First-principles data

- an extra Na atom in silicon-rich hydrogenated amorphous silicon nitride (SiN:H) with 13% H, charge +1, mean over cells: DFT-r2SCAN (remark: the glass is a bond-switching model) net spin moment (at the start of migration) 0 μB, distance from Na to its nearest atom (at the start of migration) 2.22 Å, strain energy of the glass (at the start of migration) 0.32 eV
- α-Al2O3, O–O defect pair (O_i–O_i), charge -1, spin 1/2, about C1 symmetry, nucleus: Al with 6 O at 1.84 to 2.04 Å, 1.85 Å from the atom with the most spin: PBEsol on HSE06 geometries (remark: this charge is never the stable one) quadrupole coupling eQVzz/h of ²⁷Al -5.46 MHz, net spin on the atom (in its Voronoi cell) -0.005 electrons
- AlH(N(CH3)2)* → AlH* + N(CH3)2* on Al/Co-terminated CoAl(110): RPBE//rev-vdW-DF2 (remark: this method puts whole depositions too far uphill) reaction energy (each species adsorbed separately) 1.28 eV
- ruthenium at the coincidence-lattice interface between Cu(111) and the N-terminated (000-1) face of wurtzite-structure AlN, one solute atom per 0.72 nm², matched at 13:9 surface cells, rotated by 13.9°, AlN strained by -2.2% and -2.2%: DFT-PBEsol (remark: the same calculation in r2SCAN missed its lab check; an idealized interface, with no sites tried inside the AlN; the fracture surfaces are metastable; a lower, rearranged form isn't counted; the conductor would break within itself first) Rice-Wang change in the work of separation per solute atom (negative if embrittling) (solute on the Cu fracture surface) 0.26 eV
- B in place of one Zr atom 4.3 Å below the Si-terminated ZrSi2(021) surface, axes c < a < b, B relaxes off the site: RPBE on rescaled rev-vdW-DF2 geometries (remark: the same calculation in rev-vdW-DF2 missed its lab check on pure metals; metastable, as a structure with a displaced host atom lies lower) substitution energy (B taken from gaseous BH3 minus 3/2 H2, Zr returned to solid Zr) 4.16 eV
- wurtzite Zn0.67Mg0.33O with Sn on 4.17% of the cation sites and compensating vacancies on 4.17% of the cation sites, stress-free, one quasi-random Zn28Mg16Sn2O48 cell, single domain: r2SCAN+rVV10 (remark: this method missed its lab check; functionals disagree widely) piezoelectric constant d33 49.1 pm/V, piezoelectric constant d33,f of a clamped film (along c) 19.02 pm/V
- reaction Ru(Me-amd)2(CO)* → Ru(Me-amd)(CO)* + Me-amd* on Ru(0001), Me-amd: N,N'-dimethylacetamidinate: rev-vdW-DF2 (remark: this method puts whole depositions too far uphill) reaction energy (each species adsorbed separately) -0.29 eV
- non-crystalline Ta2O5, reaction Ta-O + H2O → Ta-OH + H-O of one molecule with one Ta-O bond, at one 2.06 Å bond picked for a low transition state, with the attacked Ta bonded to 5 O, and the leaving O to 2 Ta at an angle of 139° to the bond: r2SCAN+rVV10 (remark: not checked against measurements; a learned potential made the glass; other bonds change too; the search is unsure in glasses with a metal) energy of the molecule beside the bond before it reacts (relative to the free gas and the empty glass) -0.84 eV
- Tl (Fm-3m), r2SCAN structure: LAK (remark: the lattice has imaginary phonons at 295 K in one or more functionals) ballistic conductance per area (across the (001) plane) 0.934 ×10¹⁵ S/m², ballistic conductance per area (across the (110) plane) 0.907 ×10¹⁵ S/m², ballistic conductance per area (across the (111) plane) 0.963 ×10¹⁵ S/m²
- 4H-SiC(0001), with one OH on each top Si atom, etch step (*C)3Si(OH) + H2O(g) → (*C)2Si(OH)2 + *CH (H2O breaking the Si-C back bond), 0.98 nm² cell: rev-vdW-DF2//r2SCAN+rVV10 (remark: r2SCAN+rVV10 missed its lab check on barriers; a higher saddle may lie on the way; on the hexagonally stacked one of this polytype's two terraces; the saddle covers only a later part of the step) activation barrier (from the adsorbed state) 3.45 eV, transition-state energy (relative to the separated reactants) 3.01 eV
- pseudomorphic Co on graphene: r2SCAN+rVV10 (remark: this method missed its lab check on wetting; the reference is hcp Co, though this method puts fcc lower) energy per atom to add monolayer 1 from the unstrained bulk metal (negative if it wets) 1.57 eV, energy per atom to add monolayer 2 from the unstrained bulk metal -0.08 eV, energy per atom to add monolayer 3 from the unstrained bulk metal 0.07 eV, change in surface energy from the first monolayer, against the bulk metal 4.82 J/m²
- gas-phase reaction Si(iBu)4 → SiH(iBu)3 + Me2C=CH2: PBE0-D3(BJ) (remark: not checked against measurements) activation enthalpy at 298 K (one step) 323.4 kJ/mol, activation entropy at 298 K and 1 bar (one step) 6 J/(mol K)